First-principles data

Task: estimate the r2SCAN on HSE06 geometries result for the sulfur-tungsten pair (S<sub>O</sub>–W<sub>Hf</sub>) in monoclinic HfO<sub>2</sub> (charge 0, spin 1, on the O site with 3 Hf at a mean 2.08 Å, about C1 symmetry, nucleus: Hf with 6 O at 2.03 to 2.34 Å and 1 S at 2.39 Å, 4.4 Å from the atom with the most spin).
Answer: ∫(ρ↑ − ρ↓) dV over the atom's Voronoi cell 0.021 electrons

Q: What does optB88-vdW//rev-vdW-DF2 give for MoF<sub>6</sub>* → MoF<sub>5</sub>* + F* over Si-terminated Mo<sub>3</sub>Si(110) in the presence of 5.9 CH<sub>3</sub> per nm² (periodic surface cell of 1.35 square nanometres) (remark: the same calculation in rev-vdW-DF2 missed its lab check on clean surfaces' barriers; the layer rearranges into a higher form than its reference, and a lower one may exist; DFT didn't follow the whole path)?
A: The intrinsic activation energy of the surface step, from the adsorbed reactant is 0.60 eV and the change in apparent activation energy relative to the clean surface, both measured from the gas phase is 0.29 eV.

Task: estimate the LAK on r2SCAN geometries result for ZnSe (F-43m) with Br on 6.25% of the Se sites (1.4×10²¹ cm⁻³) (periodic array of neutral dopants, at the undoped r2SCAN lattice, no spin-orbit coupling) (remark: the same calculation in HSE06 missed its lab check; the sampled k-points may miss some valleys).
Answer: absorption-edge blueshift for the pristine host with as many added electrons and a uniform compensating background 1.370 eV, optical effective mass of the undoped host with the same number of electrons added in a jellium background 0.412 m_0 and unscreened ħω_p (undoped host, same electron count, jellium background) 2.14 eV

Q: What does HSE06 on r2SCAN geometries give for an O atom (bonded to 1 Ga and 2 Zn; 2.75 Å from the defect) at an O vacancy (charge +2; the missing O was bonded to 4 Zn; nearest metals Zn at 2.3 Å, Zn at 2.4 Å, Zn at 2.6 Å, Zn at 3.3 Å and Zn at 3.4 Å) in a-Ga-Zn-O (cation ratio Ga:Zn = 1:5) (remark: such values missed their lab check; a learned potential made the glass)?
A: The ¹⁷O quadrupole coupling C_Q (eQV_zz/h) is 4.08 MHz.

Q: What does HISS give for the vacancy-vacancy pair (V<sub>O</sub>–V<sub>O</sub>) in low quartz (SiO<sub>2</sub>) (net spin moment: 0 μB for charge 0, 1 μB for charge -1, metastable defect configuration for charge 0)?
A: The configuration coordinate displacement ΔQ for the 0/-1 transition is 3.93 amu^½ Å and the ΔR<sub>max</sub> between charge states 0 and -1 is 0.37 Å.

Q: What does r²SCAN give for an In atom (bonded to 6 O; 3.45 Å from the defect) at interstitial H (charge -1; as a hydroxyl; nearest metals Zn at 2.6 Å, In at 2.6 Å, In at 2.7 Å, In at 2.8 Å and In at 2.8 Å) in a-In-Zn-O (cation ratio In:Zn = 5:1) (remark: not checked against measurements; a learned potential made the glass; it may ionize in a larger cell; metals trap two of the electrons, and in HSE06 such forms are almost never as stable as charge +1; includes a lasting rearrangement of the glass; without the cell's charged background, about 0.2 eV higher per unit of positive charge; with the core hole its sign may differ)?
A: The initial-state chemical shift of the In 1s binding energy from its mean in the defect-free film is 0.21 eV and the In 1s BE shift (initial state only, same atom, defective minus pristine) is -0.07 eV.

Task: estimate the HSE result for a substitutional technetium impurity at the magnesium site (Tc<sub>Mg</sub>) in MgO (charge +2, spin 3/2, about Oh symmetry, nucleus: Mg with 6 O at 2.05 to 2.15 Å, 3.04 Å from the atom with the most spin, mean of 12 alike).
Answer: e²qQ/h for ²⁵Mg -2.13 MHz, EFG asymmetry (V<sub>xx</sub> − V<sub>yy</sub>)/V<sub>zz</sub> 0.28, ∫(ρ↑ − ρ↓) dV over the atom's Voronoi cell 0.002 electrons and spin-up minus spin-down s occupation in the atom's PAW sphere 0.001 electrons

Q: What does r2SCAN+rVV10 give for the reaction Al* + 3 F* + 3 CH3COOH(g) → Al vacancy + Al(CH3COO)3(g) + 3 HF(g) at a top Al atom (originally bonded to 3 O and 3 F) on fluorinated α-Al<sub>2</sub>O<sub>3</sub> (0001) surface with an F coverage of 15.3 nm⁻² (in-plane supercell area: 1.37 nm2) (remark: this method missed its lab check on which materials etch)?
A: The ΔE<sub>overall</sub> per atom removed is 4.42 eV.

Task: estimate the PBEsol + transition-state theory with r2SCAN vibrations result for the Ni adatom on Ni/Si-terminated δ-Ni2Si(101) (ideal cut, lowest-energy termination) (remark: the same calculation in r2SCAN missed its lab check on pure metals' adatoms; uses lower magnetic states in which it wasn't relaxed).
Answer: log10 of the defect diffusion coefficient along [010] in cm²/s at 300 °C -8.8, common logarithm of the surface mass-transport product δD (cm³/s) for diffusion along [010] in stoichiometric material at 100 °C -28.6, common logarithm of the surface mass-transport product δD (cm³/s) for diffusion along [010] in stoichiometric material at 300 °C -22.4 and common logarithm of the surface mass-transport product δD (cm³/s) for diffusion along [010] in stoichiometric material at 400 °C -20.6

Q: What does r2SCAN+rVV10 give for wurtzite-type GaN with magnesium substituted on 12.5% and tungsten on 4.17% of the cation sites (relaxed lattice parameters and positions (zero stress), one Ga<sub>40</sub>Mg<sub>6</sub>W<sub>2</sub>N<sub>48</sub> SQS, no configurational averaging) (remark: not checked against measurements)?
A: The c-axis longitudinal acoustic velocity with piezoelectric stiffening is 7.52 km/s.

Q: What does HSE give for a substitutional strontium impurity at the aluminum site (Sr<sub>Al</sub>) in tetragonal InAlP<sub>2</sub> in P-4m2?
A: The shortest Sr–P bond length, q = 0 is 2.83 Å, the off-center distance of the Sr dopant, charge state 0 is 0.43 Å, the shortest Sr–P bond length, q = -1 is 2.81 Å and the off-center distance of the Sr dopant, charge state -1 is 0.04 Å.

Q: What does r²SCAN give for a substitutional nitrogen impurity at the oxygen site (N<sub>O</sub>) in HfZrO<sub>4</sub> in Pc (initially on an O site coordinated by 2 Hf + 2 Zr (mean bond 2.19 Å), after trapping an electron on an O site with 2 Hf + 2 Zr (mean bond 2.19 Å), magnetic moment 0 μB for q = +5 and 1 μB for q = +4, q = +4 in its metastable geometry) (remark: it has rearranged away from the named sites; one charge is never the lowest (negative U); an unsure charge correction; one vibration describes it poorly; a lower structure may be missing; such values missed their lab check)?
A: The effective phonon energy ħΩ in charge state +5, along the +5/+4 configuration coordinate is 54 meV and the effective phonon energy ħΩ in charge state +4, along the +5/+4 configuration coordinate is 37 meV.

Task: estimate the r2SCAN+rVV10//rev-vdW-DF2 result for Al(EtCp)(CH3) adsorbed on Al-terminated Ni2Al3(10-11) (remark: the same calculation in rev-vdW-DF2 missed its lab check; an adsorbate's ring lies on the surface, and has nearly left its metal).
Answer: formation energy w.r.t. Al(s) + CH<sub>4</sub>(g) + H<sub>2</sub>(g) 7.17 eV

Q: What does r²SCAN give for an added Zn atom in a-W<sub>36</sub>Si<sub>14</sub>N<sub>50</sub> (geometry-optimized from the largest cavities, site average) (remark: a learned potential made the glass)?
A: The Bader charge of Zn at the saddle point of the lowest-barrier hop is 0.97 e, the atomic volume of Zn from Bader analysis, saddle point of the easiest hop is 11.8 Å^3, the local magnetic moment of Zn at the transition state of the lowest-barrier jump is 0 μB and the shortest interatomic distance to Zn at the saddle point of the minimum-barrier jump is 2.01 Å.

Q: What does r2SCAN molecular dynamics give for the recoil ejection of N from the surface of rearranged a-Si<sub>3</sub>N<sub>4</sub> slab with NH<sub>2</sub> and NH species (single trajectory, N bonded to 3 Si atoms of the slab and 2.80 Å lower than the highest atom, given 11.79 eV of kinetic energy along the outward normal, 1.16 nm² supercell, T = 0 K) (remark: a learned potential made the glass)?
A: The ΔE<sub>pot</sub>(t = 4.35 fs) is 2.12 eV, the ΔE<sub>pot</sub>(t = 9.57 fs) is 6.20 eV, the ΔE<sub>pot</sub>(t = 17.35 fs) is 9.04 eV, the ΔE<sub>pot</sub>(t = 27.85 fs) is 9.58 eV, the ΔE<sub>pot</sub>(t = 41.35 fs) is 9.74 eV and the ΔE<sub>pot</sub>(t = 57.85 fs) is 9.75 eV.

Task: estimate the HSE06 ΔSCF on r2SCAN+rVV10 geometries result for a Si atom (in ClH2Si; bonded to 2 H and Cl, and to F of the surface) of reacted SiH2Cl2 (split into ClFH2Si (with F from the slab, with no bond to the surface) and Cl (on Al)) on AlN(10-10), with one F on each top Al and one H on each top N (coverage 1.08 per nm²) (remark: not checked against measurements; other products may be lower).
Answer: binding-energy shift ΔE<sub>B</sub> of the Si 2p3/2 level from that of Si bound to 2 H and 2 Cl in gaseous SiH<sub>2</sub>Cl<sub>2</sub> 0.20 eV